Simulation summary

Task: estimate the DFT-PBEsol result for MgCdSSe in P3m1.
Answer: electron effective mass 0.16 m0

Q: What does SOGGA give for Hf₂SnPbO₈ in C2?
A: The electron effective mass is 0.40 m0.

Task: estimate the TASK result for KBaBi in F4̄3m.
Answer: electron effective mass 0.27 m0

Q: What does LMBJ give for BaSe3 in Aea2?
A: The electron effective mass is 0.78 m0.

Q: What does DFT-r2SCAN give for RbAu₃S₂ in P3̄m1 (remark: doubtful: two programs disagree under PBEsol)?
A: The electron effective mass is 0.37 m0.

Task: estimate the DFT-PBEsol result for NaCa2SbO in P4/mmm.
Answer: electron effective mass 0.14 m0

Q: What does DFT-r2SCAN give for KO₂Cl in C2/c?
A: The electron effective mass is 1.69 m0.

Task: estimate the DFT-r2SCAN result for CaS2 in I4/mcm.
Answer: electron effective mass 0.58 m0

Task: estimate the MS0 result for KAuBr₂ in P6₃/mmc.
Answer: electron effective mass 0.61 m0

Q: What does HLE17 give for Rb₂PbCd₂S₄ in C2/m?
A: The electron effective mass is 0.63 m0.

Task: estimate the vdW-DF3-opt2 result for CaO₃ in Aea2.
Answer: electron effective mass 1.54 m0

Task: estimate the SCAN result for LiTiNO in Pmmn (remark: doubtful).
Answer: electron effective mass 0.91 m0

Task: estimate the r2SCAN+D3(BJ)-ATM result for Rb₂NaTa₃O₉ in P3̄m1.
Answer: electron effective mass 0.42 m0

Task: estimate the HSE12s result for Sr2IrH5 in I4mm.
Answer: electron effective mass 0.57 m0

Q: What does HLE17 give for CdBe₃S₃Se in Pmm2?
A: The electron effective mass is 0.44 m0.

Q: What does DFT (LDA) give for SrGeS₂ in R3̄m?
A: The electron effective mass is 0.27 m0.